## hexagonal Ru in P6₃/mmc, #194, brittle cleavage along a (0001) sheet of Hf solutes occupying Ru lattice sites, 3.95 Hf per nm² or 1 per 4 primitive cells of the plane, neutral cell, cut between atomic planes 2.13 Å apart, with Hf in the crystal before cleaving
DFT (r2SCAN) results
QTAIM atomic charge q(Hf): 1.59 e
nearest Hf–Ru separation: 2.704 Å
elongation along the sheet normal: 0.11 Å